compound, symmetry, system, method, remark, result
Ca3Mg7Ag4, C2/m, "Zn substituting for Mg (site 4 of 4), 1 in 21", HISS, -, density of states within about 0.4 eV of the Fermi energy 0.436 states/eV per atom
(0 1 0)-oriented Zr6IrCu5 surface, Cmmm, 20.4 Å slab, r²SCAN+SOC, -, theoretical electronic band gap 0.00 eV
(0 1 0)-oriented MgSnZn2O4 surface, Cm, 5.0 Å slab, r²SCAN, -, mean distance to the closest neighbouring atom 1.931 Å; slab thickness d between the centres of the outermost atoms 4.057 Å; min. internuclear distance 1.868 Å
Pb7S5SeTe, Imm2, "neutral Pb-site vacancy (V(Pb)) (site 2 of 7), pure-element reservoirs, 28-atom supercell", r²SCAN+SOC, doubtful: it includes the strain energy of another functional's geometry, formation enthalpy 2.02 eV
(1 0 0)-oriented Ba2Sr2Ca3 surface, P-1, 7.7 Å slab, r²SCAN+SOC, -, vacuum work function 2.49 eV
Hf3Ni4As4, P1, "Sn at the As position (Sn(As)) (site 1 of 4), on 1 of 12 sublattice sites", r²SCAN+SOC, doubtful: it includes the strain energy of another functional's geometry, substitution energy 1.34 eV
Sr2CuO2Cl2, I4/mmm, "neutral O-site vacancy (V(O)), pure-element reservoirs, 35-atom supercell", MACE-MPA-0 (machine-learned potential), -, formation enthalpy 2.70 eV
NbMo5Pt2, P-4m2, "neutral Mo-site vacancy (V(Mo)) (site 1 of 2), 32-atom supercell", OFR2, -, density of states within about 0.4 eV of the Fermi energy 1.044 states/eV per atom